Sr₆AsP₂At₃ [C2/m], +2% axial strain along [100] at fixed cross-section / r²SCAN / average nearest-neighbor distance: 3.202 Å / shortest center-to-vertex distance in the P coordination polyhedron: 3.045 Å / longest P bond length in the first coordination shell: 3.087 Å
Hg₄Ag₅ [I4/mmm], cell parameters taken from Au₄Ag₅ / r²SCAN / average nearest-neighbor distance: 2.844 Å / ⟨dNN⟩ (Hg site, 12-fold coordination): 2.936 Å
K₇CuO₄ [Imm2], cell parameters taken from K₇NaO₄ / r²SCAN / average nearest-neighbor distance: 2.396 Å / ⟨dNN⟩ (Cu site, 3-fold coordination): 2.078 Å
BaAgAlGa2 [Imm2], on the lattice of BaAgInGa2 / r²SCAN / average nearest-neighbor distance: 2.882 Å / ⟨dNN⟩ (Al site, 4-fold coordination): 2.736 Å